Simulation summary

At the PBEsol on r²SCAN geometries level, P-for-Ir substitution in amorphous Ir45Ta55 (site-averaged) (remark: not checked against measurements; a learned potential made the glass; only 1 site gave a value; sites were chosen for an easy hop of the host's atom) shows a binding energy of the solute–V_Ir pair at neighbouring sites (positive = bound) of 0.14 eV and an energy barrier for hopping into an adjacent Ir vacancy of 0.13 eV.